crystal; symmetry; method; heat of formation [eV atom⁻¹]
YCs2BiSeS3; #6; PET-OMAD-S (machine-learned potential); -1.34
Ag2CdSnS2Se2; #42; PBEsol; -0.32
Mg5Se3Te2; #44; PET-MAD-S 1.6 (machine-learned potential); -1.30
La6Zn4AlGa; #139; r2SCAN+SOC; -0.38